MgSc2Au4In (space group R-3m) by PET-OMAD-S (machine-learned potential) => formation energy -0.7 eV atom⁻¹
ScBiFe2O6 (space group R3) by HSE06 => max. atomic spin moment ms 4.005 μ_B
MgPbBr4 (space group P2/m), sheet, 2 ML by TASK => directionally averaged hole effective mass (harmonic mean) 0.846 m_0
Ag3Al (space group P-6m2) by r²SCAN-L (remark: doubtful) => average vF 11.38 10⁵ m/s
Ti2WRh, (110) film, approximately 9 Å thick, with Cr on the outermost Ti sites by PBEsol => magnetization M 0.3 μ_B/atom
chalcopyrite cadmium germanium diphosphide, Re-on-Cd substitution, 1 of 10 replaced by r²SCAN => computed largest spacing between adjacent energy levels near the Fermi level 0.671 eV, computed energy gap between occupied and unoccupied states 0.000 eV; vs measured: CdGeP2 (chalcopyrite, I-42d): band gap = 1.72 eV (300 K, direct, undoped)
TiNb2Zn6(10-10) surface (space group P6/mmm), t_film = 18.9 Å by r²SCAN => avg. NN distance rNN 2.564 Å, distance between the top and bottom atomic planes of the slab 17.24 Å, shortest interatomic distance 2.387 Å
ScHf2Cu9 (space group C2/m), Au-on-Cu substitution (site 3 of 3), 1 of 27 replaced by r²SCAN+SOC => density of electronic states g(E) within roughly 0.4 eV on either side of the Fermi level 0.749 states/eV per atom
GaB4As5 (space group Imm2), (100) surface, 3.5 Å film by HISS (remark: doubtful: it includes the strain energy of another functional's geometry) => surface energy per unit area 0.9 J m-2
Ba3TiAl2O9 (space group P-3m1) by r²SCAN => cell volume per atom 12 Å³/atom
Sb2S2Te (space group R-3m), sheet, 1-layer by HSE06+D3 => cleavage energy 0.2 J m-2
barium boride(311) surface (space group Pm-3m), t_film = 5.1 Å by HSE12s (remark: doubtful: it includes the strain energy of another functional's geometry) => surface energy per unit area 2.3 J m-2
Ba2LaFeO6 (space group Fm-3m) by PBEsol (remark: not the ground state) => max. atomic spin moment ms 2.316 μ_B
MgY2HfO6(010) surface (space group P21/c), t_film = 11.3 Å by r²SCAN+D3(BJ) => computed Eg 3.8 eV
rhombohedral tetraaluminium tricarbide (space group R-3m), Re-on-Al substitution (4-fold site), 1 of 28 replaced by r²SCAN => a-axis lattice constant 3.347 Å, c-axis lattice parameter 24.85 Å, ⟨dNN⟩ (dopant site, 4-fold coordination) 2.151 Å, relative variation of the volume per atom 0.224 %
SrRhF6(11-20) surface (space group R-3m), t_film = 7.2 Å by HSE06 => max. atomic spin moment ms 0.667 μ_B
In6AlP7 (space group C2), Pb-on-In substitution (site 3 of 3), 1 of 12 replaced by r²SCAN => substitution energy E_sub 1.7 eV
PdNiIn3(10-10) surface (space group P-3m1), t_film = 15.4 Å by PBEsol => work function 4.5 eV
V2Pd (space group Fd-3m), neutral interstitial H atom, 24 atoms per supercell by N12 => density of electronic states g(E) within roughly 0.4 eV on either side of the Fermi level 0.955 states/eV per atom
FeCoB (space group Ima2) by MACE-MPA-0 (machine-learned potential) => B0 240 GPa
WRu2Zn (space group Fm-3m), neutral W vacancy, 32-atom cell, from the pure elements by r²SCAN => ΔEf 3.9 eV
Ni7GaP2 (space group I4/mmm), neutral vacant Ni site (10-fold site), 50 atoms per supercell by r²SCAN => density of electronic states g(E) within roughly 0.4 eV on either side of the Fermi level 0.517 states/eV per atom
VRh2Ga (space group I4/mmm) by MACE-MPA-0 (machine-learned potential) => cell volume per atom 14 Å³/atom
Ag2Te3(001) surface (space group Immm), t_film = 9.9 Å by HISS (remark: doubtful) => work function 5.1 eV